orthorhombic NaIn₂Cl₃ (sodium indium chloride) (Immm)
functional: DFT (r2SCAN)
energy of formation: -1.30 eV per atom

cubic CdMgPtSb (cadmium magnesium platinum antimonide) (F4̄3m)
functional: PET-OMAD-S (machine-learned potential)
energy of formation: -0.17 eV per atom

tetragonal intermetallic NbZn₆Sn (P4/mmm)
functional: hybrid DFT (HSE06)
remark: doubtful: it includes the strain energy of another functional's geometry
energy of formation: 0.04 eV per atom

YLuTa2O8 (C2)
functional: SCAN
remark: doubtful: it includes the strain energy of another functional's geometry
energy of formation: -3.58 eV per atom

orthorhombic PbBeSnTe₃ (lead beryllium tin telluride) (Imm2)
functional: DFT-PBEsol
energy of formation: -0.11 eV per atom

orthorhombic IrGe₂ (iridium germanide) (Pnnm)
functional: DFT (r2SCAN)
energy of formation: -0.23 eV per atom

orthorhombic Sr₂CdSb₂ (strontium cadmium antimonide) (Cmc2₁)
functional: PET-OMat-S (machine-learned potential)
energy of formation: -0.84 eV per atom

trigonal MgBePH (P3m1)
functional: RPA@r2SCAN
energy of formation: -0.42 eV per atom

tetragonal intermetallic HfMnPt₂ (I4/mmm)
functional: SevenNet-l3i5 (machine-learned potential)
energy of formation: -0.84 eV per atom

monoclinic CrAgTe₄ (chromium silver telluride) (P2/m)
functional: optPBE-vdW
remark: not the ground state
energy of formation: -0.07 eV per atom

orthorhombic Pb₃SeTe₂ (Immm)
functional: DFT (r2SCAN)
energy of formation: -0.55 eV per atom

rhombohedral In₃Ga₃AlAs₇ (indium gallium aluminum arsenide) (R3m)
functional: AM05
remark: doubtful: it includes the strain energy of another functional's geometry
energy of formation: -0.26 eV per atom

hexagonal LaPtSb (lanthanum platinum antimonide) (P6₃/mmc)
functional: mBEEF
energy of formation: -1.36 eV per atom

rhombohedral intermetallic LaNiAgGa (R3m)
functional: DFT (r2SCAN)
energy of formation: -0.36 eV per atom

trigonal HfZrO (hafnium zirconium oxide) (P3m1)
functional: hybrid DFT (HSE06)
energy of formation: -1.80 eV per atom

orthorhombic NaAcPb₂SeS₃ (Immm)
functional: DFT-PBEsol
energy of formation: -1.18 eV per atom